Calculations on an In atom (neighbours O at 2.08, 2.12, 2.13, 2.15 and 2.25 Å; nearest metal Zn at 2.95 Å; 6.61 Å from the defect) at an O vacancy holding one H (charge 0; as H on metal; the missing O was bonded to 1 In, 1 Ga and 1 Zn; nearest metals Zn at 1.8 Å, In at 2.4 Å, Ga at 2.8 Å, In at 3.2 Å and Zn at 3.4 Å) in a-InGaZnO$_4$ at a low density of 5.53 g/cm³ with DFT (r2SCAN) (remark: a learned potential made the glass; it may ionize in a larger cell; this form is never the stable one in HSE06) yield a s contribution to the local spin moment in the PAW sphere of 0.002 electrons, a spin-up minus spin-down p occupancy of the atom's PAW sphere of 0.000 electrons and a d-projected spin population within the atomic PAW sphere of 0.000 electrons.
Calculations on the reaction SnCl$_2$Br(g) + e⁻ → SnCl$_2$⁺(g) + Br(g) + 2e⁻ with PBE0-D3(BJ)//ωB97X-D3(BJ) (remark: not checked against measurements) yield a 0 K thermochemical limit for the reaction of 11.29 eV.
Calculations on vanadium (V, which isn't a vacancy) on Sn's site in rutile SnO2 (P42/mnm) with hybrid DFT (HSE06) (remark: less sure for a partly filled d or f shell; the host's gap may be too narrow; this method missed its lab check) yield a (1+/0) thermodynamic transition level above the valence band edge of 1.07 eV, a (1+/0) thermodynamic transition level below the conduction band edge of 1.79 eV, a (0/1-) thermodynamic transition level above the valence band edge of 2.72 eV and a (0/1-) thermodynamic transition level below the conduction band edge of 0.14 eV.
Calculations on co-substituted Y_Al–O_N pair at the 180° (11$\bar{2}$0) DW in wurtzite-phase AlN (inversion domain boundary of armchair type, boundary area per complex 107 Å², charge state +1, constituents at (0.333, 0.667, 0) and (-0.333, 0.333, 0) in the nonpolar reference structure, boundary forced to stay flat as it advances) with HSE06 on r2SCAN+rVV10 geometries (remark: not checked against measurements) yield a domain-wall motion barrier without the defect, for the same wall area of 2.017 eV.
Calculations on the band of the O-H stretch of OH bonded to three Zn (3 modes per cell) at the reacting site before the step O-H* + MoO2Cl2 → O-MoO2Cl* + HCl on (0001) facet of hexagonal wurtzite ZnO hydroxylated to 5.6 bridging OH sites per nm² (supercell cross-section 1.1 nm²) with r2SCAN+rVV10 (remark: such values missed their lab check in r2SCAN+rVV10; the slab has an unscreened polarization field) yield an intensity-weighted average harmonic wavenumber of 3798 cm⁻¹, an anharmonic frequency (Morse estimate) of 3607 cm⁻¹ and a harmonic wavenumber with deuterium substituted for hydrogen of 2765 cm⁻¹.
With PBEsol ΔSCF on r2SCAN+rVV10 geometries, we obtain for a C atom (bonded to 3 H and C) of intact adsorbed BuNH2 on bare Cu(111) surface (adsorbate coverage of 1.14 per nm²) (remark: its lab check passed, but had no case like this; the hole is probably overscreened in this small cell) an E$_B$(C 1s) (E$_F$ = 0, calibrated to one experimental line) of 284.84 eV.
Calculations on the conversion of adsorbed Ru(CH$_3$) and adsorbed oxygen into adsorbed Ru(CH$_2$) and adsorbed OH on Ru(0001) with rev-vdW-DF2 (remark: this method missed its lab check) yield an E$_{act}$ vs. separately adsorbed reactants of 1.43 eV.
Calculations on B substituting for one Si atom at a depth of 2.6 Å in Si/Ti-terminated Ti$_5$Si$_3$(0001) with rev-vdW-DF2 yield a height h of B above the top atoms of the bare surface of -2.63 Å, a deviation of the boron atom from the regular lattice position of 0.13 Å, a distance from the boron atom to its nearest titanium neighbor of 2.39 Å, a Bader charge on B of -1.74 e and a largest shift in a host atom's position of 0.20 Å.
With optB88-vdW//r2SCAN+rVV10, we obtain for the reaction OH* + PhSH → SPh* + H2O (PhSH = benzenethiol) on amorphous Al$_2$O$_3$ with 7.2 OH/nm² (simulation cell cross-section 1.11 nm²) (remark: not checked against measurements; one patch of a glass that a learned potential made; the slab has a lower form) a ΔE, separated reactants → adsorbed products of -0.50 eV, a ΔE$_r$ for non-interacting reactants going to non-interacting products of -0.06 eV, an annealed-surface reaction energy, separated reactants to separated products of -0.16 eV and an energy required to desorb the gaseous product of 0.44 eV.
With DFT (PBEsol), we obtain for H in an interstitial site of the Σ3 (111)[1$\bar{1}$0] symmetrical tilt boundary in CsCl-structured IrAl (1 solute atom per 0.62 nm²) (remark: not checked against measurements; the fracture surfaces are metastable) a change in ideal work of separation per segregant atom, Rice-Wang thermodynamic model, segregant at its most favourable site on either fracture surface (negative if embrittling) of -0.92 eV.
With transition-state theory on rev-vdW-DF2//r2SCAN+rVV10, we obtain for isopropoxodimethylaluminium adsorbed on bare W(110) (1.13 nm² cell) (remark: this method missed its lab check on desorption) an Arrhenius activation energy of molecular desorption at 250 °C of 2.53 eV, a log10 k$_{des}$ (k$_{des}$ in s⁻¹) for desorption of the intact molecule at 150 °C of -10.2, a log10 k$_{des}$ (k$_{des}$ in s⁻¹) for desorption of the intact molecule at 250 °C of -4.4, a log10 k$_{des}$ (k$_{des}$ in s⁻¹) for desorption of the intact molecule at 350 °C of -0.5 and a log10 k$_{des}$ (k$_{des}$ in s⁻¹) for desorption of the intact molecule at 450 °C of 2.3.
Calculations on Hf in place of Zr at the 180° domain wall on (010) in polar orthorhombic (Pca21) Hf0.5Zr0.5O2 (with the tetragonal pattern reversed and the polar layers in register, which is locally Pbca, cations ordered in planes that alternate along c, charge 0, defect at (0.5, 0, 0.5) of the non-polar parent's cell, one defect per 53 Å² of wall, wall moving with oxygen crossing the cation plane) with r2SCAN+rVV10 (remark: not checked against measurements) yield a ΔE‡ of the domain-wall step through the defect, easier direction of 0.789 eV, an energy barrier for the DW to step through the point defect, hard direction of motion of 0.796 eV, a ΔE$_{barrier}$ for the DW to pass the defect, overall, easier direction of 0.791 eV, a largest overall uphill energy for the domain wall to get past the defect, harder of the two directions of 0.796 eV and a domain-wall motion barrier without the defect, for the same wall area of 0.743 eV.
Calculations on a Ga atom (neighbours O at 1.82, 1.82 and 1.91 Å; H at 1.54 Å; nearest metal In at 3.01 Å; 1.54 Å from the defect) at interstitial H (charge -1; as H on metal; nearest metals Ga at 1.5 Å, Ga at 2.5 Å, In at 2.6 Å, In at 3.0 Å and In at 3.1 Å) in amorphous 2:2:1 indium-gallium-zinc oxide with LAK ΔSCF on r2SCAN geometries (remark: not checked against measurements; a learned potential made the glass; usually not the lowest form at this charge; includes a lasting rearrangement of the glass; without the cell's charged background, about 0.2 eV higher per unit of positive charge) yield a Ga 2p binding energy relative to the average for gallium in the defect-free film of -0.10 eV.
Calculations on the (N$_{O}$ + C$_{O}$) complex in beta-gallium oxide (C2/m) (charge 0, spin 1/2, on the O site with 3 Ga at a mean 1.87 Å and the O site with 3 Ga at a mean 1.87 Å, about Cs symmetry, nucleus: O with 3 Ga at 1.84 to 1.96 Å, 3.11 Å from the atom with the most spin, mean of 2 alike) with r2SCAN on HSE06 geometries (remark: this charge is never the stable one) yield a nuclear quadrupole coupling constant of ¹⁷O of 6.78 MHz and a net spin within the atom's Voronoi cell of 0.033 electrons.
Calculations on the Pt(111)/Pca2_1-Hf$_{0.5}$Zr$_{0.5}$O$_2$(111)/Pt(111) junction in short circuit (6 cation layers thick, ordered alloy, fcc Pt strained to match the film, abrupt interfaces, single domain, polarization relative to cubic fluorite) with LDA on r2SCAN+rVV10 geometries (remark: the same calculation in r2SCAN+rVV10 missed its lab check; an electrode reconstructed; includes any change in the interface's bonding) yield a change in electron Schottky barrier height on polarization reversal (P away from minus toward the electrode) of -0.01 eV.
Calculations on the gas-phase reaction TaCp(CO)4 → TaCp(CO)3 + CO with a collision-limit estimate on ωB97M-V//PBE0-D3(BJ) with Lindemann falloff (remark: not checked against measurements; a ground state's spin is unsure; the products need a change of spin) yield a log10 of the upper-bound rate coefficient in s⁻¹ (300 °C, 100 Pa N$_2$ buffer gas) of 2.6.
With optB88-vdW//rev-vdW-DF2, we obtain for MoO$_2$Br$_2$ on the Si-terminated tetragonal MoSi$_2$(112) surface at an initial O coverage of 12.1 atoms/nm² (cell cross-section 1.24 nm^2) (remark: the same calculation in rev-vdW-DF2 missed its lab check on clean surfaces; the surface itself rearranges; the layer rearranges into a higher form than its reference, and a lower one may exist; it may split as it lands; an adsorbed state may be short-lived; the layer has a lower arrangement that the search missed; may include a further rebuilding of the surface; it binds differently on the clean surface) a shift in adsorption energy vs. the clean surface (positive if weaker) of 1.24 eV.
With PBEsol on HSE06 geometries, we obtain for a Si dangling bond (backed by three Si) (charge 0; spin moment 1 μB; 0.7 Å into the Si from the Si/SiO2 interface at the channel's lower face; nearest its centre are Si at 0.0 Å, Si at 2.3 Å and Si at 2.3 Å) in a stack of HfO$_2$/SiO$_2$ doped with Al on (001)-oriented Si (remark: atoms' shifts narrowly missed their lab check; one small model of the interface) an initial-state Si 2p binding energy shift due to the defect, for a single atom 3.7 Å from the defect centre of 0.00 eV, a defect-induced ΔE$_B$(Si 2p) (initial state, averaged over 2 atoms 3.8 Å from the defect center) of 0.01 eV, an initial-state Si 2p binding energy shift due to the defect, for a single atom 3.9 Å from the defect centre of 0.00 eV, a defect-induced ΔE$_B$(Si 2p) (initial state, averaged over 2 atoms 4.0 Å from the defect center) of 0.01 eV and an initial-state O 1s binding energy shift due to the defect, for a single atom 4.0 Å from the defect centre of 0.00 eV.
Calculations on the etch step (*Si)2(*SiF)GeF + F2(g) → (*Si)2GeF2 + *SiF2 (F2 breaking the Ge-Si dimer bond; Ge in place of the reacting Si atom) on Si(100)-(2×1), with one F on each dimer atom (1.18 nm² cell) with RPBE//r2SCAN+rVV10 (remark: not checked against measurements) yield a ΔE$_{rxn}$ (separated reactants → product) of -6.45 eV.
Calculations on interstitial H at the Σ5 (310)[001] symmetric tilt grain boundary in L12 Al3Sc (0.95 solute atoms per nm²) with DFT (r2SCAN) yield a shortest hydrogen-aluminum distance of 1.88 Å, a shortest hydrogen-scandium distance of 2.03 Å and a normal expansion relative to the clean grain boundary of 0.02 Å.
Calculations on interstitial O (2.1 Å into the monoclinic HfO2(010) from the electrode's outer plane; nearest its centre are O at 0.0 Å, Hf at 2.0 Å and Ti at 2.1 Å) in a stack of TiN(001)–monoclinic HfO$_2$(010)–TiN(001) sandwich structure with PBEsol on r2SCAN geometries (remark: atoms' shifts narrowly missed their lab check; one small model of the interface; the stack has a lower, rebuilt form; includes a wider rearrangement of the stack; atoms move off their sites) yield an initial-state Hf 4f binding energy shift due to the defect, for a single atom 2.0 Å from the defect centre of 0.32 eV, an initial-state Ti 2p binding energy shift due to the defect, for a single atom 2.1 Å from the defect centre of 0.20 eV, an initial-state Hf 4f binding energy shift due to the defect, for a single atom 2.1 Å from the defect centre of -0.02 eV, an initial-state O 1s binding energy shift due to the defect, for a single atom 2.7 Å from the defect centre of -0.98 eV, a defect-induced initial-state O 1s binding-energy shift for one atom 2.8 Å from the defect center (lower-valued of 2 site types at that distance) of -0.92 eV and an initial-state contribution to the defect-induced O 1s binding-energy shift ΔE$_B$ of an individual atom 2.8 Å from the defect center (algebraically higher of 2 distinct shifts at that distance) of -0.38 eV.
With HSE06 on r2SCAN+rVV10 geometries, we obtain for an R-type WSe$_2$ homobilayer with AbA BcB stacking (with -2% biaxial strain applied, stacking notation starts at the bottom, capitals mark anions) (remark: not checked against measurements) a valence band edge E$_v$(K) relative to the vacuum above the top surface of -5.411 eV, a layer-projected weight of the valence band maximum (VBM) on layer 1 from the bottom of 0.00 %, a layer-projected weight of the valence band maximum (VBM) on layer 2 from the bottom of 100 %, an E$_C$ − E$_{vac}$,top at 0.55 of the Γ→K path of -3.508 eV, a fraction of the CBM probability density in layer 1 from the bottom of 56 % and a fraction of the CBM probability density in layer 2 from the bottom of 44 %.
Calculations on Sb$_{As}$ in zinc-blende indium arsenide (F$\bar{4}$3m) (charge-neutral) with r2SCAN + T-matrix and Boltzmann transport (remark: this method missed its lab check; the host's gap nearly or wholly closes in this functional) yield a k$_L$ (300 K, defect conc. 1e17 cm⁻³) of 24.2 W m⁻¹ K⁻¹, a κ$_{lat}$(300 K) at a defect concentration of 1×10¹⁸ cm⁻³ of 24.1 W m⁻¹ K⁻¹, a lattice thermal conductivity (LTC) with 1 × 10^19 defects/cm^3 at T = 300 K of 23.4 W m⁻¹ K⁻¹, a lattice thermal conductivity at 300 K for a defect concentration of 1 × 10²⁰ cm⁻³ of 19.5 W m⁻¹ K⁻¹ and a k$_L$ (300 K, defect conc. 1e21 cm⁻³) of 11.9 W m⁻¹ K⁻¹.
With ωB97M-V//r2SCAN+rVV10, we obtain for the reaction Ru(dmbd)(CO)3 → Ru(dmbd)(CO)2* + CO (Ru(dmbd)(CO)3 = tricarbonyl(2,3-dimethylbutadiene)ruthenium) on AlN(0001) with θ(NH$_2$) = 0.75 and θ(NH$_3$) = 0.25 per top-layer Al atom (simulation cell cross-section 1.00 nm²) (remark: r2SCAN+rVV10 missed its lab check on barriers; a lower path may exist; the polar slab has an unscreened field; the saddle may be that of another motion) an activation barrier relative to the adsorbed state of 1.71 eV and a ΔE‡ relative to the separated reactants of 1.00 eV.
Calculations on Al$_{0.75}$Sc$_{0.25}$N (wurtzite), O content 6.25% of anion sites, compensating cation vacancies 2.08% of cation sites ((0001) film, equibiaxial strain +2%, one SQS realization, cell contents Al$_{35}$Sc$_{12}$N$_{45}$O$_3$) with DFT (r2SCAN) (remark: not checked against measurements) yield a κ$_⊥$ (static, perpendicular to c, fixed strain) of 9.22 and a c-axis static dielectric constant, strain-clamped of 12.45.
Calculations on wurtzite GaN with 2.08% of the anions replaced by As (relaxed lattice, Ga$_{48}$N$_{47}$As simulation cell) with r2SCAN+rVV10 yield an effective coordination of Ga atoms of 4.0, a d$_{mean}$(Ga), bond length of 1.951 Å, an effective coordination of N atoms of 4.0, a d$_{mean}$(N), bond length of 1.949 Å, an effective coordination of As atoms of 4.0 and a d$_{mean}$(As), bond length of 2.256 Å.
Calculations on Si-Cl bond scission by HF in the halogen-etched Si model cluster Si(SiH$_3$)$_3$-Cl in water (microsolvated by 3 extra waters, 1 mol/L etchant, associative route) with ωB97M-V/C-PCM//B3LYP-D4 (remark: this method missed its lab check) yield a Gibbs free energy of the reactant complex relative to the separated reactants at 25 °C of 28.9 kJ mol⁻¹, a ΔG of TS1 for Si-F bond formation at 25 °C with respect to the separate reactants of 38.6 kJ mol⁻¹, a free energy ΔG of the reaction intermediate referenced to infinitely separated reactants (adduct, 25 °C) of 26.8 kJ mol⁻¹ and a Gibbs free energy of the product complex relative to the separated reactants at 25 °C of 5.6 kJ mol⁻¹.
Calculations on the reaction SiH2CH3* → SiH2* + CH3* (decomposition of an adsorbed fragment; the group's CH3 moves to a surface Ge atom that is two bonds from its site, and its Si atom bonds to a surface Ge atom that is two bonds from its site) at the two atoms of one dimer (Ge-SiH2CH3 and Ge-H) on Ge monolayer on Si(001)-(2×1), bare except at the reaction site (periodic surface cell, 2.36 nm²) with RPBE//r2SCAN+rVV10 (remark: r2SCAN+rVV10 missed its lab check on barriers; a state with two lone dangling bonds may have a lower, spin-polarized form; a structure isn't fully relaxed) yield a barrier height of 1.88 eV and an E$_a$,rev of 1.31 eV.
Calculations on an isolated pair of neutral Al and S atoms (lowest electronic state found, spin-unrestricted) with scalar-relativistic r2SCAN yield a ⟨S²⟩ at 0.4 Å of 3.76, a ⟨S²⟩ at 0.45 Å of 0.90, a ⟨S²⟩ at 0.5 Å of 0.75, a ⟨S²⟩ at 0.6 Å of 0.75, a ⟨S²⟩ at 0.7 Å of 0.76 and a ⟨S²⟩ at 0.8 Å of 0.76.
With r2SCAN+rVV10, we obtain for (0001)-oriented wurtzite GaN between short-circuited (110)-oriented RuAl electrodes (8 cation planes thick, CsCl-type RuAl strained to fit the film, abrupt single-domain model, at the interface that the polarization points toward) (remark: not checked against measurements; the electrode is strained by up to 7.6%; the film reconstructed here) an areal density of contacts between gallium in the film and ruthenium in the electrode of 20.5 per nm², a minimum distance between Ga in the film and Ru in the electrode of 2.64 Å, a mean contact distance d(Ga_film–Ru_electrode) of 2.86 Å, an areal density of contacts between gallium in the film and aluminum in the electrode of 9.1 per nm², a minimum distance between Ga in the film and Al in the electrode of 2.70 Å and a mean contact distance d(Ga_film–Al_electrode) of 2.76 Å.
Calculations on the gas-phase dissociative electron attachment e⁻ + SbCl2(SMe) → SbCl(SMe) + Cl⁻ with ωB97M-V//ωB97X-D3(BJ) (remark: not checked against measurements) yield a 0 K thermochemical limit for the reaction of -0.20 eV.
Calculations on the reaction [Fe(H$_2$O)$_6$]³⁺ + C$_6$H$_4$O$_2$²⁻ ⇌ [Fe(C$_6$H$_4$O$_2$)(H$_2$O)$_4$]⁺ + 2 H$_2$O in aqueous solution (ligand, in any protonation state: catecholate) with r2SCAN-D4/SMD//B3LYP-D4 with 12 explicit outer waters (remark: the same calculation in ωB97M-V/SMD missed its lab check; the method's mean absolute error on like measurements is 1.9 log units; a ligand is largely a radical, so the oxidation state is only formal) yield a log K for binding at 25 °C of 24.4.